Crystal; Case; Theory; Remark; ⁷⁵As isotropic hyperfine coupling constant a_iso [MHz]; Axial hyperfine interaction parameter b for ⁷⁵As (where A∥ = a + 2b) [MHz]
gallium monoarsenide; pair made of an As vacancy defect and a Ga vacancy defect, charge +1, spin 1/2, about Cs symmetry, nucleus: As with 3 Ga at 2.45 Å, with the most spin; PBEsol on HSE06 geometries; "sensitive to the k-mesh; the isotropic part lacks core polarization; in a test radical the isotropic part was over 25% off the all-electron value"; 267; 98.1